| Formula | Space group | Functional | Remark | Result |
|---|---|---|---|---|
| As1 Hf1 Os1 | P6̄2m | r2SCAN | - | interband ε2 at 0.5 eV 44; interband ε2 at 0.75 eV 26; interband ε2 at 1 eV 29; interband ε2 at 1.25 eV 27; interband ε2 at 1.5 eV 20; interband ε2 at 2 eV 18 |
| gadolinium digermanate | P1̄ | r2SCAN | - | theoretical Eg (direct) 4.26 eV |
| As1 La1 Sr1 Te1 | R3m | r²SCAN+rVV10 | - | average partial charge on strontium by Bader partitioning 1.45 e; average partial charge on lanthanum by Bader partitioning 1.70 e; average partial charge on arsenic by Bader partitioning -1.80 e; average partial charge on tellurium by Bader partitioning -1.36 e |
| Ba5Pd6 | Cmmm | r2SCAN | - | closest Pd–Pd contact distance 2.61 angstrom; Ba–Pd nearest-neighbor distance 3.14 angstrom |
| Li3MnV(P2O7)2 | P1 | r²SCAN+U | - | Mn 3d orbital occupancy per atom 5.2; DOS-weighted average of E − E_VBM over occupied Mn 3d states -2.07 eV; V 3d orbital occupancy per atom 3.0; DOS-weighted average of E − E_VBM over occupied V 3d states -2.21 eV; P 3p orbital occupancy per atom 1.1; DOS-weighted average of E − E_VBM over occupied P 3p states -6.80 eV |
| C₇H₅BrO₂ | C2/c | r²SCAN+rVV10 | - | principal component of the electric field gradient at the bromine site 76.8 ×10²¹ V/m²; asymmetry parameter of the electric field gradient at Br 0.19; modulus of the bromine nuclear quadrupole coupling e²Qq/h 574 MHz; highest Br NQR frequency 288 MHz |
| Mg1 Ni2 P2 | I4/mmm | HSE06 | - | theoretical VBM–CBM gap 0.00 eV |
| Ca1 Sc1 Se2 | P4/nmm | r2SCAN | - | heat of formation -2.01 eV/atom |
| Ag1 Cl4 Cu1 Tl2 | I4̄2m | r²SCAN+rVV10 | - | electron DOS mass mde 0.50 m_e; effective density of states in the conduction band at 300 K 8.9e+18 cm⁻³; energy separation to the next conduction band 1.41 eV; hole mass 5.4 m_e; valence band DOS mass 7.5 m_e; hole effective density of states (Nv) at 300 K 5.1e+20 cm⁻³ |
| MgAg2Au5 | I4/mmm | r2SCAN | - | volume per atom 17.3 Å³ per atom |
| Pt1 Sn1 Ta6 | Pm3̄ | r2SCAN | - | logarithmic volume derivative of the magnetic moment -1.47; bulk modulus (K) 212 GPa |
| Ba2 Mo1 N5 Ta1 | Cmc2₁ | r2SCAN | - | r2SCAN-calculated gap in the absence of spin-orbit effects 1.74 eV |
| Au1 Cr1 O2 | R3̄m | r²SCAN+U | - | total magnetic moment per atom 0.00 μ_B/atom |
| C₁₇H₁₄O₆ | P1̄ | r²SCAN+rVV10 shifted to the HSE06 gap | - | optical absorption edge at 1 μm⁻¹ (direct transitions only) 3.44 eV; theoretical onset energy in excess of the band gap Eg 0.38 eV; optical absorption edge at 10 μm⁻¹ (direct transitions only) 3.47 eV; α_direct at λ = 589 nm 0.00 per μm; η_max of an ideal 0.5 μm thick solar cell (direct transitions only) 1.6 % |
| NiMn5O12 | C2/m | r²SCAN+U+rVV10 | - | Bader volume averaged over Ni sites 6.8 Å3; Bader volume averaged over Mn sites 6.8 Å3; Bader volume averaged over O sites 12.1 Å3 |
| Ru1 Sn2 Y2 | Ibam | r2SCAN | - | resistivity–mean free path product along the worst axis 39.1 ×10⁻¹⁶ Ω m² |
| N3 Os1 Sr3 | P6₃/m | r²SCAN shifted to the HSE06 gap | - | theoretical onset energy in excess of the band gap Eg 0.17 eV; optical absorption edge at 10 μm⁻¹ (direct transitions only) 0.59 eV; α_direct at λ = 589 nm 25 per μm; η_max of an ideal 0.5 μm thick solar cell (direct transitions only) 1.8 % |
| Ca4 Ga3 Ir1 | Pmm2 | r2SCAN | - | average partial charge on calcium by Bader partitioning 1.34 e; average partial charge on iridium by Bader partitioning -2.01 e; average partial charge on gallium by Bader partitioning -1.11 e |
| Np1 Pu2 Rb2 Se6 | C2/m | r²SCAN+rVV10 | - | Bader volume averaged over Rb sites 29.6 Å3; Bader volume averaged over Np sites 20.6 Å3; Bader volume averaged over Pu sites 21.7 Å3; Bader volume averaged over Se sites 38.7 Å3 |
| C₂H₁₀Cl₂N₂Pt | P4/mnc | r²SCAN+rVV10 | - | energy above the convex hull 146 meV/atom; cohesive energy 3.75 eV/atom; mass density 3.28 g cm⁻³; energy of formation including the spin-orbit interaction -0.387 eV/atom |
| Mn1 S3 Y1 | Pnma | r2SCAN | elastically unstable | mass density 4.29 g cm⁻³ |
| Co7 In14 Zr9 | Fm3̄m | r2SCAN | - | heat of formation -0.34 eV/atom |
| Al2 Ba1 Fe1 Ga1 | P4/mmm | r2SCAN | - | volume per atom 21.2 Å³ per atom |
| Hf1 Nb2 Sb1 | Cmcm | r2SCAN | - | colour parameter L* 77; CIE a* 3; CIELAB b* 0.00; C* value in CIELAB color space 3 |